Calculated properties

crystal	symmetry	theory	calculated Eg^dir [eV]
KInSb₄	Fdd2	HSE06	0.90
PbFe₂O₄	P2₁	r2SCAN+U	3.00